DFT results

Compound; Space group; System; Functional; Remark; Result; measured
Fe4IrAl5; -; (110) film, about 8 Å thick, with In for the outermost Al; PBEsol; -; computed band gap 0.00 eV; -
Ge2SbTe4; C2/m; (110) surface, 11.6 Å film; HSE06; -; density of states within about 0.2 eV of the Fermi level 0.230 states/eV per atom; -
CaY2Ru; P4/mmm, tetragonal; (110)-oriented surface, film 7.2 angstroms in thickness; r2SCAN+rVV10; -; density of states within about 0.2 eV of the Fermi level 1.061 states/eV per atom; -
Nb2VAu2; I4/mmm; (001) surface, 15.2 Å film; r2SCAN; -; surface energy 1.53 J/m2; -
NiCuTe; P4/nmm, tetragonal; (001)-oriented surface, film 11.5 angstroms in thickness; PBEsol; -; surface energy 0.55 J/m2; -
Pd2AuSn4; R-3m, rhombohedral; -; optPBE-vdW; -; density of states within about 0.2 eV of the Fermi level 0.350 states/eV per atom; -
GaBr2 (gallium dibromide); -; slab cut parallel to the (001) plane, about 10 Å thick, with chlorine in place of the outermost bromine; HSE06; -; computed smallest direct gap 4.180 eV; -
HfFeGe; P4/nmm, tetragonal; (001)-oriented surface, film 12.4 angstroms in thickness; LDA; doubtful: it includes the strain energy of another functional's geometry; surface energy 1.38 J/m2; -
Co2Pd2Ni; I4mm; -; HSE06; doubtful: it includes the strain energy of another functional's geometry; energy of formation -0.12 eV/atom; -
K2RuBr6; C2/m, monoclinic; (001)-oriented surface, film 11.8 angstroms in thickness; HSE06; -; surface energy 0.06 J/m2; -
CaYPd4In2; P-6m2, hexagonal; substitutional Sc on the Ca site, 1/4 substitution; SOGGA; -; density of states within about 0.4 eV of the Fermi level 0.540 states/eV per atom; -
ScInN2; P3m1, trigonal; substitutional Y on the Sc site (site 2 of 2), 1/8 substitution; GW (G0W0@HSE06); -; "computed widest gap near the Fermi level 2.239 eV; computed gap between filled and empty levels 2.239 eV"; -
Ru6Al5P; Immm, orthorhombic; neutral Ru vacancy defect (next to 7 Al, 1 P and 6 Ru), 24-atom cell, μi = μi(pure element); HSE06; doubtful: it includes the strain energy of another functional's geometry; defect formation energy 1.88 eV; -
ZrGa2Al3; C2/c, monoclinic; (001)-oriented surface, film 3.9 angstroms in thickness; HSE06; doubtful: it includes the strain energy of another functional's geometry; surface energy 1.07 J/m2; -
WRu2Ga; P4/mmm, tetragonal; -; r2SCAN; -; "lattice constant a 2.985 Å; lattice constant c 6.311 Å; density 13.46 g/cm³; mean distance to the nearest neighbour 2.615 Å; shortest distance between two atoms 2.594 Å"; -
Ti2PSb; P63/mmc, hexagonal; substitutional Cd on the Sb site, 12.5% Cd-doped; HSE06; -; density of states within about 0.4 eV of the Fermi level 0.384 states/eV per atom; -
Hf4Se5Te3; Pm, monoclinic; 2D sheet, 1 ML; rVV10; -; work function 5.01 eV; -
CdS (cadmium sulfide); R3m, rhombohedral; (11-20)-oriented surface, film 8.2 angstroms in thickness; N12-SX; -; electron affinity 3.67 eV; CdS (P63mc): electron affinity 4.5 eV (approximate value)
YMoN3; Ama2, orthorhombic; neutral Mo vacancy defect, 30-atom simulation cell; GW (G0W0@r2SCAN); doubtful; computed widest gap near the Fermi level 1.148 eV; -
SnGeS2Se2; P21/m, monoclinic; 2D sheet, 4L; HSE06; -; computed band gap 1.10 eV; -
RbKHgTe; F-43m, cubic; substitutional Na on the K site, 1/8 substitution; DD-r2SCANH; -; "computed widest gap near the Fermi level 2.772 eV; computed gap between filled and empty levels 2.772 eV"; -
double perovskite Ca2CoTeO6; -; (010)-oriented surface, film 5.6 angstroms in thickness; rMS-RPBEl; doubtful: it includes the strain energy of another functional's geometry; surface energy 0.95 J/m2; -
KSnH; Ama2, orthorhombic; (100)-oriented surface, film 11.7 angstroms in thickness; HSE06; -; "distance between the film's outermost nuclei 9.354 Å; shortest distance between two atoms 1.801 Å"; -
TaAu2Cu; P4mm, tetragonal; (110)-oriented surface, film 8.1 angstroms in thickness; r2SCAN; -; density of states within about 0.2 eV of the Fermi level 0.664 states/eV per atom; -